Computed values

- inverse spinel magnesium indium oxide (Imma, No. 74): r2SCAN gap slope with pressure 31.0 meV/GPa, computed gap slope with log volume -4.84 eV, computed least direct gap slope with log volume -4.84 eV, hydrostatic bulk modulus 156 GPa